{"compound": "LiCa₂Pt₃", "space_group": "R3̄m", "method": "rev-vdW-DF2", "ρ_calc [g/cm³]": 10.27, "formation energy ΔEcp relative to the most competing phases [meV per atom]": -50, "D(EF) [per eV per atom]": 0.48}
{"compound": "BeIn₂Te₄", "space_group": "I4̄", "method": "r2SCAN+rVV10", "ρ_calc [g/cm³]": 5.62, "formation energy ΔEcp relative to the most competing phases [meV per atom]": -9, "cohesive energy of the solid [eV per atom]": 3.18}
{"compound": "Al₂Sb₄O₁₃", "space_group": "C2/m", "method": "r2SCAN", "ρ_calc [g/cm³]": 5.24, "formation energy ΔEcp relative to the most competing phases [meV per atom]": 138, "cohesive energy of the solid [eV per atom]": 4.70}
{"compound": "Lu2TlPb2", "space_group": "I4/mmm", "system": "no spin", "method": "r2SCAN", "ρ_calc [g/cm³]": 11.63, "cohesive energy of the solid [eV per atom]": 3.50, "D(EF) [per eV per atom]": 0.684}
{"compound": "Dy₈Ge₅C₂", "space_group": "I4̄", "method": "r2SCAN", "ρ_calc [g/cm³]": 8.55, "formation energy ΔEcp relative to the most competing phases [meV per atom]": 49, "D(EF) [per eV per atom]": 0.55}
{"compound": "Mn2CuAl", "space_group": "Fm-3m", "method": "r2SCAN", "ρ_calc [g/cm³]": 6.13, "cohesive energy of the solid [eV per atom]": 3.62, "D(EF) [per eV per atom]": 0.43}
{"compound": "SrNiH2O", "space_group": "P4/mmm", "method": "r2SCAN", "ρ_calc [g/cm³]": 5.31, "formation energy ΔEcp relative to the most competing phases [meV per atom]": 75, "cohesive energy of the solid [eV per atom]": 3.96}
{"compound": "HfAuAl", "space_group": "R3m", "method": "r2SCAN", "ρ_calc [g/cm³]": 11.75, "cohesive energy of the solid [eV per atom]": 5.02, "D(EF) [per eV per atom]": 0.36}